Calculated properties

vdW-DF-cx run on Lu3 Sb1 Te2 (P-3m1) finished: E_form = -1.13 eV atom⁻¹